Simulation summary

crystal  symmetry  system  theory  result
monoclinic Hf2Se3S3  Pm, No. 6  -  r2SCAN+rVV10  density 6.39 g/cm^3; decomposition energy ΔEd (compound minus competing phases) 63 meV/atom; atomisation energy per atom 5.09 eV atom⁻¹
trigonal Ru28B12O  P3m1, No. 156  non-spin-polarized  r2SCAN  density 10.68 g/cm^3; atomisation energy per atom 6.29 eV atom⁻¹; DOS at EF 0.776 per eV per atom
orthorhombic PdBa2O3  Immm, No. 71  -  r2SCAN  density 6.78 g/cm^3; decomposition energy ΔEd (compound minus competing phases) -59 meV/atom; atomisation energy per atom 4.98 eV atom⁻¹
Sr2PaF11  Ibam  -  r2SCAN  density 3.83 g/cm^3; decomposition energy ΔEd (compound minus competing phases) 68 meV/atom; atomisation energy per atom 4.91 eV atom⁻¹